First-principles data

gas-phase reaction Pd(dmap)2 + H2O → Pd(OH)(dmap) + Hdmap, dmap: 1-dimethylamino-2-propoxo by r²SCAN-D4//PBE0-D3(BJ) (remark: not checked against measurements; the saddle lies below the separated products; the barrier from the reactants' complex may be much higher) → activation enthalpy at 298 K (one step, from separated reactants) 46.8 kJ/mol
Ti single atom on freestanding 1H-MoS2 (monolayer) with a 21.8° tilt grain boundary of 5-7 dislocation cores and S-S bonds, as adsorbed, periodic sheet model with 120 atoms by HSE06+rVV10 on r²SCAN+rVV10 geometries (remark: the cell has a second, opposite boundary) → highest filled level relative to the vacuum (on the atom's side) -5.80 eV, lowest empty level relative to the vacuum (on the atom's side) -5.43 eV